First-principles data

compound & space group & theory & remark & net spin moment [μB per atom] \\
\hline
yttrium molybdenum oxide Y$_{2}$MoO$_{5}$ & Pnma, No. 62 & r²SCAN & - & 0.00 \\
Mg$_{2}$Si$_{2}$AsP$_{3}$ & C2, No. 5 & HSE06 & - & 0.00 \\
ordered AcHg$_{0.5}$Zn$_{0.5}$ & Fm-3m, No. 225 & r²SCAN & the magnetic order is undecided & 0.04 \\
Pr2Pt6Ga & C2/m & r²SCAN & 4f moments left out & 0.00 \\
barium thulium gallium selenide Ba$_{2}$TmGaSe$_{5}$ & Cmc2$_{1}$, No. 36 & r2SCAN+rVV10 & 4f moments left out & 0.00 \\
zinc silicate phase III & - & r²SCAN & - & 0.00 \\
Ca3ZnV12O32 & C2/m & HSE06 & the magnetic order is undecided & 0.08 \\
calcium bismuth oxide CaBiO$_{3}$ & R3, No. 146 & r2SCAN+rVV10 & - & 0.00 \\
strontium copper fluoride SrCuF$_{4}$ & I4/mcm, No. 140 & r2SCAN+U+rVV10 & - & 0.00 \\
NaCl-type lutetium bismuthide & - & r2SCAN+rVV10 & - & 0.00 \\
ordered Zr$_{0.5}$Ti$_{0.5}$Si & Pmn2$_{1}$, No. 31 & r²SCAN & - & 0.00 \\
Cr7RhN16 & P-6m2 & r²SCAN & - & 0.08 \\